Simulation summary

DFT-r2SCAN predicts that NaCl-type AmS has a sizes of spin moments (with spin-orbit coupling, Am) of 6.17 μB and a net spin moment (with spin-orbit coupling) of 6.76 μB per formula unit.